DFT results

DFT (r2SCAN) run on monoclinic ZrO₂ [P2₁/c], nearest-neighbor F_O–Fᵢ pair, charge 0, on the O site with 3 Zr at 2.05 to 2.16 Å finished: q_Bader(Zr) for one atom 1.9 Å from the defect center = 2.69 e, q_Bader(Zr) for one atom 2.1 Å from the defect center = 2.69 e, q_Bader(O) for one atom 2.5 Å from the defect center = -1.36 e, q_Bader(Zr) for one atom 2.6 Å from the defect center = 2.66 e, average partial charge from Bader analysis of 3 oxygen atoms 2.8 Å away from the defect center = -1.29 e, q_Bader(O) for one atom 2.9 Å from the defect center = -1.28 e